PBE gives the (0 1 0) face of SnSiO4 (space group Cmmm) (slab thickness = 6.5 Å) an average nearest-neighbor distance ⟨d_NN⟩ of 1.863 Å, a height difference between the highest and lowest nuclei in the film of 5.852 Å and a minimum atomic pair distance r_min of 1.745 Å. r2SCAN gives the (1 1 1) face of Rb2SbCl6 (space group Fm-3m) (slab thickness = 5.8 Å) an average nearest-neighbor distance ⟨d_NN⟩ of 2.720 Å, a height difference between the highest and lowest nuclei in the film of 2.865 Å and a minimum atomic pair distance r_min of 2.526 Å. PBEsol gives the (11-20) face of Al3P2As (space group P3m1) (slab thickness = 7.8 Å) an average nearest-neighbor distance ⟨d_NN⟩ of 2.354 Å, a height difference between the highest and lowest nuclei in the film of 6.574 Å and a minimum atomic pair distance r_min of 2.324 Å. LDA gives the (11-20) face of AlGaNP (space group P3m1) (slab thickness = 6.9 Å) an average nearest-neighbor distance ⟨d_NN⟩ of 1.999 Å, a height difference between the highest and lowest nuclei in the film of 6.353 Å and a minimum atomic pair distance r_min of 1.771 Å. PBEsol predicts that the (100) surface of AlB2N3 (space group I-4m2) (4.1 Å film) has an average nearest-neighbor distance ⟨d_NN⟩ of 1.581 Å, a height difference between the highest and lowest nuclei in the film of 2.833 Å and a minimum atomic pair distance r_min of 1.512 Å. PBEsol gives the (11-20) face of In2NAs (space group R3m) (slab thickness = 5.8 Å) an average nearest-neighbor distance ⟨d_NN⟩ of 2.243 Å, a height difference between the highest and lowest nuclei in the film of 4.847 Å and a minimum atomic pair distance r_min of 2.076 Å. PBEsol gives the (0 1 0) face of FeB-type NiY (slab thickness = 8.1 Å) an average nearest-neighbor distance ⟨d_NN⟩ of 2.545 Å, a height difference between the highest and lowest nuclei in the film of 6.010 Å and a minimum atomic pair distance r_min of 2.348 Å. PBEsol gives a sheet of Ga4Te3Se an average nearest-neighbor distance ⟨d_NN⟩ of 2.517 Å, a thickness excluding van der Waals radii of 5.044 Å, a unit-cell edge length a of 3.985 Å, a cell parameter along the b axis of 6.875 Å, an average distance from Te to its 3 nearest neighbors of 2.650 Å and an average distance from Se to its 3 nearest neighbors of 2.507 Å. PBEsol predicts that the (0001) face of SnO2 (space group P3121) (slab thickness = 10.4 Å) has an average nearest-neighbor distance ⟨d_NN⟩ of 1.945 Å, a height difference between the highest and lowest nuclei in the film of 8.198 Å and a minimum atomic pair distance r_min of 1.922 Å. PBEsol predicts that the (11-20) face of SnSi3C4 (space group P3m1) (slab thickness = 8.0 Å) has an average nearest-neighbor distance ⟨d_NN⟩ of 1.871 Å, a height difference between the highest and lowest nuclei in the film of 7.297 Å and a minimum atomic pair distance r_min of 1.752 Å. PBE predicts that the (0 0 1) face of B1 HfC (slab thickness = 4.7 Å) has an average nearest-neighbor distance ⟨d_NN⟩ of 2.220 Å, a height difference between the highest and lowest nuclei in the film of 2.249 Å and a minimum atomic pair distance r_min of 2.220 Å. PBEsol predicts that the (1 0 0) face of CuAuZr2Hf2 (space group C2/m) (slab thickness = 5.6 Å) has an average nearest-neighbor distance ⟨d_NN⟩ of 2.768 Å, a height difference between the highest and lowest nuclei in the film of 3.405 Å and a minimum atomic pair distance r_min of 2.725 Å. LDA predicts that the (1 1 0) face of SrSi2 (space group I41/amd) (slab thickness = 4.6 Å) has an average nearest-neighbor distance ⟨d_NN⟩ of 2.579 Å, a height difference between the highest and lowest nuclei in the film of 3.318 Å and a minimum atomic pair distance r_min of 2.283 Å. PBE predicts that the (0 1 0) face of ZrWSi2 (space group Pmc21) (slab thickness = 10.0 Å) has an average nearest-neighbor distance ⟨d_NN⟩ of 2.523 Å, a height difference between the highest and lowest nuclei in the film of 8.915 Å and a minimum atomic pair distance r_min of 2.400 Å. PBE gives the (0 1 0) face of NbTa3TiC5 (space group Imm2) (slab thickness = 8.9 Å) an average nearest-neighbor distance ⟨d_NN⟩ of 2.137 Å, a height difference between the highest and lowest nuclei in the film of 6.796 Å and a minimum atomic pair distance r_min of 2.048 Å. PBEsol predicts that the (001) surface of WGe2 (space group I4/mmm) (8.2 Å film) has an average nearest-neighbor distance ⟨d_NN⟩ of 2.667 Å, a height difference between the highest and lowest nuclei in the film of 6.826 Å and a minimum atomic pair distance r_min of 2.657 Å. PBE gives the (0 0 1) face of wolframite-type TaScO4 (slab thickness = 10.3 Å) an average nearest-neighbor distance ⟨d_NN⟩ of 1.941 Å, a height difference between the highest and lowest nuclei in the film of 9.417 Å and a minimum atomic pair distance r_min of 1.849 Å. PBEsol predicts that the (0 0 1) face of CuHfGe (space group I4/mmm) (slab thickness = 13.3 Å) has an average nearest-neighbor distance ⟨d_NN⟩ of 2.597 Å, a height difference between the highest and lowest nuclei in the film of 10.81 Å and a minimum atomic pair distance r_min of 2.527 Å. PBE gives the (1 0 0) face of AuNaO2 (space group C2/m) (slab thickness = 6.0 Å) an average nearest-neighbor distance ⟨d_NN⟩ of 2.143 Å, a height difference between the highest and lowest nuclei in the film of 3.775 Å and a minimum atomic pair distance r_min of 2.050 Å. PBEsol gives the (100) surface of TiGaSb (space group Fdd2) (3.9 Å film) an average nearest-neighbor distance ⟨d_NN⟩ of 2.608 Å, a height difference between the highest and lowest nuclei in the film of 3.299 Å and a minimum atomic pair distance r_min of 2.488 Å. PBEsol gives the (0 0 1) face of rocksalt YSb (space group Fm-3m) (slab thickness = 6.1 Å) an average nearest-neighbor distance ⟨d_NN⟩ of 3.047 Å, a height difference between the highest and lowest nuclei in the film of 3.376 Å and a minimum atomic pair distance r_min of 3.047 Å. PBEsol gives the (1 0 1) face of TlNi2Se2 (space group I4/mmm) (slab thickness = 11.0 Å) an average nearest-neighbor distance ⟨d_NN⟩ of 2.418 Å, a height difference between the highest and lowest nuclei in the film of 10.35 Å and a minimum atomic pair distance r_min of 2.214 Å. PBE gives the (11-20) surface of LiNbS3 (space group R3c) (9.5 Å film) an average nearest-neighbor distance ⟨d_NN⟩ of 2.312 Å, a height difference between the highest and lowest nuclei in the film of 10.02 Å and a minimum atomic pair distance r_min of 2.164 Å. PBEsol gives the (1 1 0) face of 3C-GaP (slab thickness = 9.6 Å) an average nearest-neighbor distance ⟨d_NN⟩ of 2.334 Å, a height difference between the highest and lowest nuclei in the film of 8.096 Å and a minimum atomic pair distance r_min of 2.316 Å. PBEsol gives the (0 0 1) face of MoW (space group Imma) (slab thickness = 13.3 Å) an average nearest-neighbor distance ⟨d_NN⟩ of 2.669 Å, a height difference between the highest and lowest nuclei in the film of 10.99 Å and a minimum atomic pair distance r_min of 2.626 Å. PBEsol gives the (0 1 0) face of NiSi (space group Pmmn) (slab thickness = 9.8 Å) an average nearest-neighbor distance ⟨d_NN⟩ of 2.311 Å, a height difference between the highest and lowest nuclei in the film of 8.194 Å and a minimum atomic pair distance r_min of 2.264 Å. PBE+D3(BJ) predicts that an ultrathin sheet of VTiTe4 (space group P2/m) (1 monolayer) has an average nearest-neighbor distance ⟨d_NN⟩ of 2.720 Å, a thickness excluding van der Waals radii of 3.559 Å, a unit-cell edge length a of 3.625 Å and a cell parameter along the b axis of 6.220 Å. PBEsol gives the (1 0 0) face of MnNaSb (space group P4/nmm) (slab thickness = 4.3 Å) (remark: not the ground state) an average nearest-neighbor distance ⟨d_NN⟩ of 2.731 Å, a height difference between the highest and lowest nuclei in the film of 2.340 Å and a minimum atomic pair distance r_min of 2.579 Å. PBEsol predicts that the (1 0 0) face of Ge3Si2C (space group Imm2) (slab thickness = 7.2 Å) has an average nearest-neighbor distance ⟨d_NN⟩ of 2.157 Å, a height difference between the highest and lowest nuclei in the film of 6.073 Å and a minimum atomic pair distance r_min of 1.828 Å. PBE gives the (010) surface of V2HfTa2C5 (space group Imm2) (6.6 Å film) an average nearest-neighbor distance ⟨d_NN⟩ of 2.123 Å, a height difference between the highest and lowest nuclei in the film of 4.569 Å and a minimum atomic pair distance r_min of 1.987 Å. r2SCAN gives the (1 1 0) face of InSc4N5 (space group I4/mmm) (slab thickness = 6.8 Å) an average nearest-neighbor distance ⟨d_NN⟩ of 2.206 Å, a height difference between the highest and lowest nuclei in the film of 4.635 Å and a minimum atomic pair distance r_min of 2.176 Å. LDA gives the (11-20) surface of CuPt-ordered GaAlAs2 (space group R3m) (8.0 Å film) an average nearest-neighbor distance ⟨d_NN⟩ of 2.421 Å, a height difference between the highest and lowest nuclei in the film of 6.492 Å and a minimum atomic pair distance r_min of 2.409 Å.